{"formula": "rhombohedral Y-Zr-Fe compound YZr2Fe9", "sg": "R-3m", "xc": "r2SCAN", "site-resolved magnetic moment (Y) [μ_B]": -0.35, "site-resolved magnetic moment (Zr) [μ_B]": -0.78}
{"formula": "monoclinic Li-Ac-Tl compound Li2Ac3Tl4", "sg": "C2/m", "xc": "r2SCAN", "g(E_F) [per eV per atom]": 0.45}
{"formula": "rhombohedral Ge2TeSe", "sg": "R-3m", "xc": "r²SCAN shifted to the HSE06 gap", "calculated blueshift of the absorption onset from the bandgap [eV]": 0.02, "direct absorption onset at α = 10 μm⁻¹ [eV]": 0.95, "coefficient of direct absorption for 589 nm light [per μm]": 160, "maximum theoretical PV efficiency for a 0.5-micrometer-thick absorber (direct absorption only) [%]": 16.1}
{"formula": "orthorhombic CdSbS2Cl", "sg": "Pnma", "xc": "r2SCAN", "m_e* (DOS) [m_e]": 1.1, "effective conduction band density of states (300 K) [cm^-3]": 3e+19, "splitting between the lowest and second-lowest conduction bands [eV]": 0.00, "m_h [m_e]": 2.6, "m_h* (DOS) [m_e]": 4.1, "valence band effective density of states N_v at 300 K [cm^-3]": 2.1e+20}
{"formula": "trigonal lithium silver ruthenium bromide LiAgRuBr6", "sg": "P-31c", "xc": "r²SCAN+rVV10", "formation energy per atom [eV/atom]": -0.67}
{"formula": "triclinic thulium copper oxide Tm3CuO6", "sg": "P-1", "xc": "r2SCAN", "Cu–O nearest-neighbor distance [Å]": 1.83, "Tm–O nearest-neighbor distance [Å]": 2.16}
{"formula": "monoclinic thallium mercury chloride TlHg5Cl11", "sg": "C2/m", "xc": "r²SCAN+rVV10", "Pugh ratio (K/G)": 2.15, "speed of sound (longitudinal) [km/s]": 2.27, "shear-wave speed c_s [km/s]": 1.21, "Debye velocity [km/s]": 1.36, "Debye temperature θ_D [K]": 135, "κ_min [W/m-K]": 0.29}
{"formula": "tetragonal Ru-Rh-Pt compound RuRh2Pt", "sg": "I-4m2", "xc": "r2SCAN", "Rh–Pt nearest-neighbor distance [Å]": 2.70, "Ru–Rh nearest-neighbor distance [Å]": 2.70}
{"formula": "Na2Cu2HfSe4", "sg": "C2/m", "xc": "r2SCAN", "energy above the convex hull [meV per atom]": 16, "cohesive energy per atom [eV/atom]": 4.00, "density [g cm⁻³]": 5.92, "formation energy with SOC [eV/atom]": -1.064}
{"formula": "orthorhombic niobium tin germanide Nb10Sn3Ge3", "sg": "Fmm2", "xc": "r2SCAN", "Re ε_r at 633 nm wavelength": 1.6, "imaginary part of the dielectric function at 633 nm": 23}
{"formula": "triclinic Mn3V2Si3O12", "sg": "P-1", "xc": "r²SCAN+U", "44 component of the elastic stiffness tensor in Voigt notation [GPa]": 62.3, "55 component of the elastic stiffness tensor in Voigt notation [GPa]": 68.1, "66 component of the elastic stiffness tensor in Voigt notation [GPa]": 65.0, "14 component of the elastic stiffness tensor in Voigt notation [GPa]": 0.0, "15 component of the elastic stiffness tensor in Voigt notation [GPa]": -2.2, "16 component of the elastic stiffness tensor in Voigt notation [GPa]": -1.1}
{"formula": "monoclinic Y-Zn-In compound Y2ZnIn2", "sg": "C2/m", "xc": "r2SCAN", "average QTAIM atomic volume of Y [Å3]": 18.5, "average QTAIM atomic volume of Zn [Å3]": 22.1, "average QTAIM atomic volume of In [Å3]": 32.3}
{"formula": "orthorhombic rubidium silver lead fluoride RbAg2Pb2F7", "sg": "Immm", "xc": "r²SCAN with spin–orbit coupling", "valence-band spin splitting [meV]": 0.00, "valence-band spin-splitting strength α_v [eV Å]": 0.00, "spin splitting of the conduction band [meV]": 0.00, "conduction band spin splitting parameter α_c [eV Å]": 0.00}
{"formula": "tetragonal Cr-Pd compound CrPd3", "sg": "I4/mmm", "xc": "r2SCAN", "CIELAB lightness L*": 81, "CIELAB red-green coordinate a*": 3, "b* (CIELAB color)": 5, "chroma C*": 6}
{"formula": "monoclinic La-Rh-Au compound La4Rh2Au5", "sg": "P2/m", "xc": "r2SCAN", "11 component of the elastic stiffness tensor in Voigt notation [GPa]": 133, "12 component of the elastic stiffness tensor in Voigt notation [GPa]": 54.5, "13 component of the elastic stiffness tensor in Voigt notation [GPa]": 67.2, "22 component of the elastic stiffness tensor in Voigt notation [GPa]": 102, "23 component of the elastic stiffness tensor in Voigt notation [GPa]": 46.7, "33 component of the elastic stiffness tensor in Voigt notation [GPa]": 71.9}
{"formula": "monoclinic Cu(NH3)5F2·NH3", "sg": "P2_1", "xc": "r²SCAN+rVV10 shifted to the HSE06 gap", "direct absorption onset at α = 1 μm⁻¹ [eV]": 4.12, "calculated blueshift of the absorption onset from the bandgap [eV]": 0.02, "direct absorption onset at α = 10 μm⁻¹ [eV]": 5.02, "coefficient of direct absorption for 589 nm light [per μm]": 0.00, "maximum theoretical PV efficiency for a 0.5-micrometer-thick absorber (direct absorption only) [%]": 0.0}
{"formula": "monoclinic cesium silver scandium telluride CsAg2Sc3Te6", "sg": "C2/m", "xc": "HSE06", "calculated min. direct gap [eV]": 1.31, "calculated electronic band gap E_g with SOC included [eV]": 0.73, "calculated minimum vertical band gap in the presence of SOC [eV]": 1.17}
{"formula": "tetragonal Zr2Ni2Cu2GaAl", "sg": "P-4m2", "xc": "r2SCAN", "ω_p [eV]": 3.38, "√⟨v_F²⟩ [×10⁵ m/s]": 4.10, "product of electrical resistivity ρ and carrier mean free path λ [×10⁻¹⁶ Ω m²]": 18.2, "smallest intraband plasma frequency [eV]": 3.37, "maximum plasma energy ħω_p [eV]": 3.40, "product of resistivity and electron mean free path along the most favourable axis [×10⁻¹⁶ Ω m²]": 18.1}
{"formula": "TaRh2Pd", "sg": "P4/mmm", "xc": "r2SCAN", "cell volume per atom [Å³/atom]": 14.7}
{"formula": "triclinic C16H17ClN2O3", "sg": "P-1", "xc": "r²SCAN+rVV10", "cell volume per atom [Å³/atom]": 9.1}
{"formula": "triclinic BaGa2SiS6", "sg": "P1", "xc": "r2SCAN", "m_e* at 16° from the (010) plane normal [m_e]": 0.28, "electron mass 17° off the c-axis [m_e]": 0.76, "effective electron mass at 12° to the a* axis [m_e]": 0.88}
{"formula": "Ba2MoO5", "sg": "Pna21", "xc": "r2SCAN", "modulus of rigidity (G) [GPa]": 38.2, "Young's modulus [GPa]": 96.4, "ν": 0.26, "density [g cm⁻³]": 6.04, "bulk modulus −V(∂P/∂V) [GPa]": 62.8, "universal anisotropy index A^U": 0.50}
{"formula": "tetragonal Nb-V-Pt compound Nb14VPt", "sg": "P4/mmm", "xc": "r2SCAN", "Nb 4d electron count per atom (filled states)": 4.2, "band center ε_4d − E_F of occupied Nb states [eV]": -1.76, "V 3d electron count per atom (filled states)": 3.8, "band center ε_3d − E_F of occupied V states [eV]": -1.38, "Pt 5d electron count per atom (filled states)": 8.7, "band center ε_5d − E_F of occupied Pt states [eV]": -4.19}
{"formula": "monoclinic Fe-Pt compound Fe3Pt7", "sg": "C2/m", "xc": "r2SCAN", "Fermi-level DOS projected onto Fe 3d orbitals (per eV per Fe atom)": 0.47, "Fermi-level DOS projected onto Pt 5d orbitals (per eV per Pt atom)": 0.44}